Calculated properties

Task: estimate the PBEsol result for Ta diffusion along the (20-21)[1-210] symmetric tilt grain boundary in hcp Ru (remark: the same calculation in r2SCAN missed its lab check).
Answer: energy of substitutional Ta relative to the lowest-energy Ta configuration there 0.00 eV and energy of the Ta_Ru–V_Ru pair relative to the most stable Ta state there 1.38 eV

Task: estimate the r2SCAN result for Ta diffusion along the Σ5 (210)[001] symmetric tilt grain boundary in fcc Ir (remark: this method missed its lab check).
Answer: energy of substitutional Ta relative to the lowest-energy Ta configuration there 0.00 eV, energy of the Ta_Ir–V_Ir pair relative to the most stable Ta state there 1.16 eV and energy penalty for Ta as an interstitial or interstitialcy relative to its most stable state there 1.70 eV

Q: What does RPBE give for Ta diffusion in bulk Rh (remark: the same calculation in r2SCAN missed its lab check)?
A: The energy of substitutional Ta relative to the lowest-energy Ta configuration there is 0.00 eV and the energy of the Ta_Rh–V_Rh pair relative to the most stable Ta state there is 1.59 eV.